Computed values

According to r2SCAN meta-GGA, B4As3P (space group No. 215) has a magnetic moment of 0.00 μ_B/atom.
According to r2SCANh, CsMgH3 (space group P63/mmc) has a calculated smallest direct gap of 4.47 eV and a D_calc of 2.89 g/cc.